Simulation summary

clean (111) surface of copper, Cl atom (bonded to Al, and to Cu of the surface; Cl-Al 2.17 Å, Cl-surface Cu 2.56 Å; one of 2 alike) of intact adsorbed Al2Cl6, coverage 1.14 per nm² | r2SCAN ΔSCF on r2SCAN+rVV10 geometries (remark: not checked against measurements; partly dissociated, with a bond stretched by over 18%; at best metastable, as a reacted form is lower) | core-level Cl 2p3/2 binding-energy shift (relative to Cl bonded to Al in gaseous Al2Cl6, after adding the adsorbate-free surface's work function) -2.06 eV | initial-state part of the Cl 2p3/2 shift (relative to Cl bonded to Al in gaseous Al2Cl6, after adding the adsorbate-free surface's work function) 0.44 eV | final-state (screening) part of the Cl 2p3/2 shift (relative to Cl bonded to Al in gaseous Al2Cl6, after adding the adsorbate-free surface's work function) -2.50 eV
a-InGaZnO (In:Ga:Zn = 2:1:3), In atom (bonded to 5 O and 1 H; to 6 O without the defect; 2.04 Å from the defect) at an O vacancy holding one H (charge +1; as H on metal; the missing O was bonded to 4 In; nearest metals In at 2.1 Å, In at 2.2 Å, In at 2.4 Å, In at 2.7 Å and Zn at 3.0 Å) | HSE06 on r2SCAN geometries (remark: such values missed their lab check, which had only other elements; a learned potential made the glass) | quadrupole coupling C_Q of ¹¹⁵In -247 MHz
cassiterite (stannic oxide), C$_\text{O}$ center, charge -1, 1 unpaired electron, no free-carrier scattering, averaged over directions | PBEsol (partly with r2SCAN force constants) + T-matrix and Boltzmann transport (remark: the same calculation in r2SCAN missed its lab check on dopants that give free carriers; the defect's scattering is probably a little low; leaves out scattering by the defect's spin or reorientation) | lattice thermal conductivity at 300 K (1e17 defects/cm³) 38.4 W/(m K) | lattice thermal conductivity at 300 K (1e18 defects/cm³) 38.3 W/(m K) | lattice thermal conductivity at 300 K (1e19 defects/cm³) 37.9 W/(m K) | lattice thermal conductivity at 300 K (1e20 defects/cm³) 34.5 W/(m K) | lattice thermal conductivity at 300 K (1e21 defects/cm³) 22.0 W/(m K)
a-Ga-Zn-O (cation ratio Ga:Zn = 2:1), O atom (bonded to 3 Ga; 3.58 Å from the defect) at interstitial H (charge -1; as a hydroxyl; nearest metals Ga at 2.5 Å, Zn at 2.5 Å, Zn at 2.5 Å, Zn at 2.6 Å and Ga at 2.7 Å) | HSE06 on r2SCAN geometries (remark: such values missed their lab check; a learned potential made the glass; metals trap two of the electrons; includes a lasting rearrangement of the glass) | quadrupole coupling C_Q of ¹⁷O 6.27 MHz
protolytic ligand substitution of ReCl5(g) with (CH3)2NNH2(g) that produces Re(CH3N(CH3)NH)Cl4(g) and releases HCl(g) | r2SCAN-D4//ωB97X-D3(BJ) (remark: the same calculation in ωB97M-V missed its lab check on activation energies; strong spin-orbit coupling is left out) | activation enthalpy at 298 K (from separated reactants, triplet path) -71.6 kJ/mol
hydroxylated wurtzite ZnO(0001) surface with 5.6 OH per nm² in bridge sites, surface O atom (bonded to H and Zn; accepting an H bond from O; 0.6 Å above the adsorbate-free surface's top heavy atom) beside intact adsorbed SiMe3(NMe2), coverage 0.92 per nm² | r2SCAN ΔSCF on r2SCAN+rVV10 geometries (remark: its lab check passed, but had no case like this; the slab has an unscreened polarization field; the slab's own field lowers the top's lines by roughly 0.2 eV against the substrate's; a bond of the surface opens) | core-level O 1s binding energy (from the vacuum level of the adsorbate-free surface, calibrated to one measured line) 533.66 eV | core-level O 1s binding-energy shift (relative to the substrate's own line) 0.38 eV | initial-state part of the O 1s shift (relative to the substrate's own line) -0.74 eV
adsorbate-free Re(0001), reaction SiH4 → SiH3* + H* (dissociative adsorption), 1.05 nm² cell | r2SCAN+rVV10 | Bader charge of the reacting Re atom at the transition state -0.10 e | Bader charge of the reacting Si atom at the transition state 1.68 e | Bader charge of the reacting H atom at the transition state -0.26 e
diamond cubic Si in Fd-3m, Au on Si's site next to Sb on Si's site, charge 0, spin 1, about C3v symmetry, nucleus: Au with 3 Si at 2.39 to 2.40 Å and 1 Sb at 2.62 Å, part of the defect and with the most spin | HSE06 (remark: the ground state is unsure) | net spin on the atom (in its Voronoi cell) 0.366 electrons | net s spin on the atom (in its PAW sphere) -0.008 electrons | net p spin on the atom (in its PAW sphere) 0.178 electrons | net d spin on the atom (in its PAW sphere) 0.070 electrons
wz-ZnO with Ga and compensating vacancies on 8.33% and 4.17% of the cation lattice sites, respectively, stress-free, one quasi-random Zn42Ga4O48 cell, lowest unconstrained path found for polarization reversal in 48 formula units | r²SCAN (remark: not checked against measurements) | switching barrier 45.6 meV per formula unit
a-In-Zn-O (cation ratio In:Zn = 1:3), Zn atom (bonded to 4 O at 1.93 to 2.10 Å), defect-free, quenched sample 6 | r²SCAN (remark: such values missed their lab check; a learned potential made the glass) | quadrupole coupling C_Q of ⁶⁷Zn 22.1 MHz | field-gradient asymmetry η 0.74
a-In-Ga-O (cation ratio In:Ga = 2:1), O atom (bonded to 3 In and 1 Ga; 3.00 Å from the defect) at an O vacancy (charge 0; the missing O was bonded to 1 In and 2 Ga; nearest metals Ga at 1.5 Å, In at 2.1 Å, Ga at 2.1 Å, In at 3.0 Å and In at 3.5 Å) | r²SCAN (remark: not checked against measurements; a learned potential made the glass; with the core hole its sign may differ) | initial-state O 1s binding-energy shift (relative to its element's mean in the defect-free film) 0.21 eV | initial-state O 1s binding-energy shift (relative to the same atom without the defect) 0.15 eV
O-vacancy defect near the interface of an amorphous La$_2$O$_3$ film on amorphous SiO$_2$, 1.5 Å into the amorphous SiO2 from interface 2, at a site bonded to 1 La + 2 Si | TASK (remark: one site in one model; includes a wider rearrangement of the stack; not converged with the cell's size; the same calculation in HSE06 missed its lab check) | effective correlation energy U (charge +1) 0.35 eV